DFT results

Task: estimate the r²SCAN+rVV10 result for a 4-atom Mg cluster on monolayer h-BN (lowest heaped or upright form).
Answer: minimum Mg–Mg distance within the cluster 3.05 Å, closest contact with a surface N atom 3.79 Å, Bader charge transfer from the cluster to the support (positive when the cluster loses electrons) 0.13 e, ms of the cluster (Hirshfeld, net) 0.0 μ_B and metal–support adhesion energy of the whole cluster, with the free cluster held in its adsorbed shape (positive if bound) 0.39 eV

Task: estimate the r²SCAN+rVV10 result for Mg 2-atom cluster supported on TiN(111) with a complete F layer occupying the next layer of N sites (most favorable lying-down configuration) (remark: an idealized termination).
Answer: minimum Mg–Mg distance within the cluster 2.82 Å, closest contact with a surface F atom 1.98 Å, ms of the cluster (Hirshfeld, net) 0.0 μ_B and metal–support adhesion energy of the whole cluster, with the free cluster held in its adsorbed shape (positive if bound) 0.94 eV

Q: What does r²SCAN+rVV10 give for a cluster of 6 Mg atoms on the bare ZrN(100) surface (most favorable lying-down configuration)?
A: The minimum Mg–Mg distance within the cluster is 3.15 Å, the closest contact with a surface N atom is 2.22 Å, the ms of the cluster (Hirshfeld, net) is 0.0 μ_B and the metal–support adhesion energy of the whole cluster, with the free cluster held in its adsorbed shape (positive if bound) is 9.63 eV.